According to binary-encounter-Bethe (BEB) theory on G0W0 levels//ωB97X-D3(BJ), gaseous InF3(PMe3) (name: trifluoro(trimethylphosphine)indium) (remark: this method missed its lab check) has a peak total electron-impact ionisation cross-section of 19.5 Å².
At the binary-encounter-Bethe (BEB) theory on Hartree-Fock orbitals with an ωB97M-V threshold level, gaseous In(AsH3) (name: (arsine)indium) (remark: this method missed its lab check) shows a peak total electron-impact ionisation cross-section of 10.9 Å².
According to binary-encounter-Bethe (BEB) theory on G0W0 levels//ωB97X-D3(BJ), gaseous SiFCl2 (name: dichlorofluorosilyl radical) (remark: this method missed its lab check) has a peak total electron-impact ionisation cross-section of 10.2 Å².
According to binary-encounter-Bethe (BEB) theory on G0W0 levels//ωB97X-D3(BJ), gaseous CuMe (name: methylcopper) (remark: not checked against measurements) has a peak total electron-impact ionisation cross-section of 7.55 Å² and an electron energy at the ionization cross section maximum of 95 eV.